According to PBEsol, orthorhombic CrMoPt2Ni12 in Cmmm has an energy of mixing from CrPtNi6 and MoPtNi6 in the Fmmm structure of 2.577 meV/atom, a Poisson's ratio (Hill average) of 0.318, a longitudinal speed of sound in a polycrystal of 5.722 km/s, a transverse speed of sound in a polycrystal of 2.956 km/s and an elastic Debye temperature of 438.6 K.